Ca2CdSb2 (Pm) / r2SCAN+rVV10 / crystallographic density D$_{x}$ 4.96 g/cm^3 / energy above the lowest-energy combination of other phases 16 meV atom⁻¹ / E$_{coh}$ 3.21 eV per atom
Pt$_{2}$Al$_{3}$O$_{6}$H (P-3m1) / r2SCAN+D4 / crystallographic density D$_{x}$ 8.38 g/cm^3 / energy above the lowest-energy combination of other phases 14 meV atom⁻¹ / N(E$_{F}$) 0.08 per eV per atom
TlSn2Br5 (P21/c) / r2SCAN+rVV10 / crystallographic density D$_{x}$ 5.59 g/cm^3 / energy above the lowest-energy combination of other phases 9 meV atom⁻¹ / E$_{coh}$ 2.96 eV per atom
Sr$_{5}$Nb$_{4}$O$_{15}$ (P321) / DFT-r2SCAN / crystallographic density D$_{x}$ 5.44 g/cm^3 / energy above the lowest-energy combination of other phases 8 meV atom⁻¹ / E$_{coh}$ 6.43 eV per atom [measured: Sr5Nb4O15 (phase not stated): density = 5.49 g/cm³ (from XRD lattice parameters)]
HgZnS$_{2}$ (I-42d) / DFT-r2SCAN / crystallographic density D$_{x}$ 6.09 g/cm^3 / energy above the lowest-energy combination of other phases 22 meV atom⁻¹ / E$_{coh}$ 2.55 eV per atom
MgTiN$_{2}$ (I4$_{1}$/amd) / DFT-r2SCAN / crystallographic density D$_{x}$ 4.30 g/cm^3 / energy above the lowest-energy combination of other phases 37 meV atom⁻¹ / E$_{coh}$ 5.52 eV per atom
Sc$_{2}$VMoC$_{4}$ (P6$_{3}$/mmc) / DFT-PBEsol / crystallographic density D$_{x}$ 5.56 g/cm^3 / energy above the lowest-energy combination of other phases 34 meV atom⁻¹ / N(E$_{F}$) 0.42 per eV per atom
ZnBe$_{2}$Se$_{3}$ (Cc) / r2SCAN+rVV10 / crystallographic density D$_{x}$ 4.74 g/cm^3 / energy above the lowest-energy combination of other phases 12 meV atom⁻¹ / E$_{coh}$ 3.82 eV per atom
Ca3Ti2O7 (Pbcn) / DFT-r2SCAN / crystallographic density D$_{x}$ 3.81 g/cm^3 / energy above the lowest-energy combination of other phases 13 meV atom⁻¹ / E$_{coh}$ 6.35 eV per atom [measured: Ca3Ti2O7 (Cmc21): density = 3.75 g/cm³ (annealed at 1200 C)]
AlTi$_{6}$N$_{4}$ (P6$_{3}$/mmc) / DFT-r2SCAN / crystallographic density D$_{x}$ 4.85 g/cm^3 / E$_{coh}$ 6.21 eV per atom / N(E$_{F}$) 0.378 per eV per atom
GaAlN$_{2}$ (P3m1) / DFT-r2SCAN / crystallographic density D$_{x}$ 4.75 g/cm^3 / energy above the lowest-energy combination of other phases 9 meV atom⁻¹ / E$_{coh}$ 5.13 eV per atom
Chevrel-phase LaMo$_{6}$Se$_{8}$ / DFT-r2SCAN / crystallographic density D$_{x}$ 7.00 g/cm^3 / energy above the lowest-energy combination of other phases -16 meV atom⁻¹ / E$_{coh}$ 4.76 eV per atom / N(E$_{F}$) 0.51 per eV per atom
Nb$_{2}$N$_{3}$ (Pnma) / DFT-r2SCAN / crystallographic density D$_{x}$ 7.57 g/cm^3 / energy above the lowest-energy combination of other phases 13 meV atom⁻¹ / E$_{coh}$ 6.57 eV per atom / N(E$_{F}$) 0.24 per eV per atom
Y$_{2}$NS (R-3m) / DFT-r2SCAN / crystallographic density D$_{x}$ 5.24 g/cm^3 / energy above the lowest-energy combination of other phases 9 meV atom⁻¹ / E$_{coh}$ 6.10 eV per atom / N(E$_{F}$) 0.31 per eV per atom
V$_{2}$O$_{5}$ (P4$_{2}$/m) / r2SCAN+U / crystallographic density D$_{x}$ 3.79 g/cm^3 / energy above the lowest-energy combination of other phases 72 meV atom⁻¹ [measured: V2O5 (Pmmn): density = 3.357 g/cm³]
Tl$_{3}$NbSe$_{4}$ (I-43m) / r2SCAN+rVV10 / crystallographic density D$_{x}$ 6.99 g/cm^3 / energy above the lowest-energy combination of other phases -43 meV atom⁻¹ / E$_{coh}$ 3.76 eV per atom